IrCo4Al5 (space group P4/mmm); PET-OMat-S (machine-learned potential); isotropic shear modulus μ (Hill approximation) 105.9 GPa; Young's modulus (Voigt–Reuss–Hill average) 266.6 GPa; elastic constant C11 279.5 GPa; elastic constant C12 141.9 GPa; elastic constant C13 129.3 GPa; elastic constant C33 295.8 GPa
HfTiRuFe (space group #99); PET-OMat-S (machine-learned potential); isotropic shear modulus μ (Hill approximation) 85.97 GPa; Young's modulus (Voigt–Reuss–Hill average) 222.6 GPa; elastic constant C11 333.9 GPa; elastic constant C12 98.71 GPa; elastic constant C13 104.5 GPa; elastic constant C33 341.5 GPa
CsCuSe (space group #194), keeping the TlCuSe lattice; PET-OMAD-S (machine-learned potential); isotropic shear modulus μ (Hill approximation) 39.18 GPa; Young's modulus (Voigt–Reuss–Hill average) 100.7 GPa; elastic constant C11 137.2 GPa; elastic constant C12 53.66 GPa; elastic constant C13 52.41 GPa; elastic constant C33 114.6 GPa
VGaO2 (space group #166); MACE-MPA-0 (machine-learned potential) (remark: doubtful: it relaxed to a cell whose proportions differ from the given one's by over 8%); isotropic shear modulus μ (Hill approximation) 54.90 GPa; Young's modulus (Voigt–Reuss–Hill average) 136.1 GPa; elastic constant C11 157.7 GPa; elastic constant C12 71.02 GPa; elastic constant C13 15.02 GPa; elastic constant C33 270.1 GPa
ZrPt2In (space group P42/mmc); PET-OMAD-S (machine-learned potential); isotropic shear modulus μ (Hill approximation) 30.36 GPa; Young's modulus (Voigt–Reuss–Hill average) 84.98 GPa; maximum zone-centre phonon frequency ω_max of the modelled cell 236.0 cm^-1; energy relative to the ordered Fm-3m structure 89.60 meV per atom; ν (Hill average) 0.400; polycrystalline longitudinal sound velocity 3.637 km/s
VRu4Ge3 (space group #139); PET-OMat-S (machine-learned potential); isotropic shear modulus μ (Hill approximation) 72.98 GPa; Young's modulus (Voigt–Reuss–Hill average) 196.5 GPa; elastic constant C11 308.2 GPa; elastic constant C12 177.9 GPa; elastic constant C13 148.9 GPa; elastic constant C33 345.4 GPa
C2H14F4O5SeZr (space group #2); rVV10; isotropic shear modulus μ (Hill approximation) 9.82 GPa; Young's modulus (Voigt–Reuss–Hill average) 25.79 GPa; ν (Hill average) 0.313
K4AuH3 (space group #69); SevenNet-0 (machine-learned potential); isotropic shear modulus μ (Hill approximation) 5.91 GPa; Young's modulus (Voigt–Reuss–Hill average) 15.36 GPa; ν (Hill average) 0.300; polycrystalline longitudinal sound velocity 2.755 km/s; transverse acoustic velocity v_T in polycrystalline form 1.472 km/s; θ_D from elastic constants 162.9 K